{"formula": "α-cristobalite SiO2(101) with 4.9 Si-H per nm²", "case": "MoCl5 adsorbed, 1.63 nm² cell", "xc": "r2SCAN+rVV10", "μ_cell(after adsorption) − μ_cell(before adsorption), positive for the positive end outward [e Å]": -0.10, "vibrational zero-point term in the adsorption energy [eV]": 0.01, "harmonic entropy change of adsorption, ΔS_ads(250 °C, 1 bar) [J/(mol K)]": -169}